Compound; Space group; Case; Theory; Remark; Result
chalcopyrite InLiTe2; -; -; r²SCAN; -; "polycrystalline shear modulus in the Voigt-Reuss-Hill approximation 11.78 GPa; VRH Young's modulus 30.72 GPa; elastic modulus C11 34.66 GPa; elastic modulus C12 19.08 GPa; elastic modulus C13 22.45 GPa"
PZr4; Pm-3m, #221; -; PET-OMat-S (machine-learned potential); -; "polycrystalline shear modulus in the Voigt-Reuss-Hill approximation 41.82 GPa; VRH Young's modulus 110.2 GPa; elastic modulus C11 224.4 GPa; elastic modulus C12 38.60 GPa; elastic modulus C44 22.87 GPa; νH 0.317"
Au2Nb2Ta; I4/mmm, #139; using the Nb2VAu2 cell parameters; PET-MAD-S 1.6 (machine-learned potential); -; "polycrystalline shear modulus in the Voigt-Reuss-Hill approximation 66.67 GPa; VRH Young's modulus 180.3 GPa; elastic modulus C11 247.0 GPa; elastic modulus C12 201.0 GPa; elastic modulus C13 158.6 GPa; elastic modulus C33 298.5 GPa"
Ge2Nb3; P4/mbm, #127; -; PET-OMat-S (machine-learned potential); -; "polycrystalline shear modulus in the Voigt-Reuss-Hill approximation 62.60 GPa; VRH Young's modulus 167.7 GPa; elastic modulus C11 226.2 GPa; elastic modulus C12 182.6 GPa; elastic modulus C13 127.1 GPa; elastic modulus C33 243.7 GPa"
Al2BiSb; P-4m2, #115; -; r²SCAN; -; "polycrystalline shear modulus in the Voigt-Reuss-Hill approximation 29.40 GPa; VRH Young's modulus 73.83 GPa; elastic modulus C11 95.12 GPa; elastic modulus C12 19.35 GPa; elastic modulus C13 36.60 GPa"
Li2CsICl2; I-42m; -; GGA-PBEsol; -; "polycrystalline shear modulus in the Voigt-Reuss-Hill approximation 3.15 GPa; VRH Young's modulus 8.85 GPa; elastic modulus C11 23.88 GPa; elastic modulus C12 14.93 GPa; elastic modulus C13 17.14 GPa"
Al2Li2S6Si; Cc, #9; -; GGA-PBEsol; -; "polycrystalline shear modulus in the Voigt-Reuss-Hill approximation 20.27 GPa; VRH Young's modulus 50.72 GPa; νH 0.251; longitudinal sound velocity vl (polycrystalline) 5.306 km s⁻¹; S-wave velocity of the polycrystalline material 3.059 km s⁻¹"
Co3PtNi4; P4/mmm; -; EAM (force field); -; "polycrystalline shear modulus in the Voigt-Reuss-Hill approximation 64.33 GPa; VRH Young's modulus 172.6 GPa; elastic modulus C11 289.4 GPa; elastic modulus C12 103.7 GPa; elastic modulus C13 160.0 GPa; elastic modulus C33 209.0 GPa"
AlPS2Se2; P1, #1; -; PET-OMat-S (machine-learned potential); -; "polycrystalline shear modulus in the Voigt-Reuss-Hill approximation 12.30 GPa; VRH Young's modulus 30.05 GPa; νH 0.222; longitudinal sound velocity vl (polycrystalline) 3.388 km s⁻¹; S-wave velocity of the polycrystalline material 2.026 km s⁻¹; elastic-constant Debye temperature TD 225.7 K"
CrMg3O6; R3, #146; using the Mg3MoO6 cell parameters; MACE-MPA-0 (machine-learned potential); -; "polycrystalline shear modulus in the Voigt-Reuss-Hill approximation 38.92 GPa; VRH Young's modulus 103.5 GPa; elastic modulus C11 177.3 GPa; elastic modulus C12 81.15 GPa; elastic modulus C13 52.70 GPa; elastic modulus C33 188.1 GPa"
Al10MoW; P312, #149; -; PET-OMat-S (machine-learned potential); -; "polycrystalline shear modulus in the Voigt-Reuss-Hill approximation 100.8 GPa; VRH Young's modulus 244.8 GPa; elastic modulus C11 258.3 GPa; elastic modulus C12 73.85 GPa; elastic modulus C13 81.70 GPa; elastic modulus C33 296.6 GPa"
Al3InS4; P6_3mc, #186; -; MACE-MPA-0+D3(BJ) (machine-learned potential); -; "polycrystalline shear modulus in the Voigt-Reuss-Hill approximation 16.26 GPa; VRH Young's modulus 41.17 GPa; elastic modulus C11 83.52 GPa; elastic modulus C12 30.10 GPa; elastic modulus C13 11.35 GPa; elastic modulus C33 30.93 GPa"
CuF3Tl; Pm-3m, #221; -; GGA-PBEsol; doubtful; "polycrystalline shear modulus in the Voigt-Reuss-Hill approximation 28.98 GPa; VRH Young's modulus 78.37 GPa; elastic modulus C11 119.7 GPa; elastic modulus C12 72.79 GPa; elastic modulus C44 33.38 GPa; νH 0.352"
MnPt14Sn; P4/mmm, #123; -; MACE-MPA-0 (machine-learned potential); -; "polycrystalline shear modulus in the Voigt-Reuss-Hill approximation 58.15 GPa; VRH Young's modulus 160.9 GPa; elastic modulus C11 327.3 GPa; elastic modulus C12 164.8 GPa; elastic modulus C13 201.6 GPa; elastic modulus C33 286.9 GPa"
BGaIn2P4; I-42m, #121; using the In2GaBAs4 cell parameters; GGA-PBEsol; -; "polycrystalline shear modulus in the Voigt-Reuss-Hill approximation 41.80 GPa; VRH Young's modulus 96.90 GPa; elastic modulus C11 87.38 GPa; elastic modulus C12 22.92 GPa; elastic modulus C13 27.16 GPa"
HgInLaS3; Cmcm, #63; -; r²SCAN; -; "polycrystalline shear modulus in the Voigt-Reuss-Hill approximation 12.99 GPa; VRH Young's modulus 33.09 GPa; νH 0.273; longitudinal sound velocity vl (polycrystalline) 2.785 km s⁻¹; S-wave velocity of the polycrystalline material 1.556 km s⁻¹"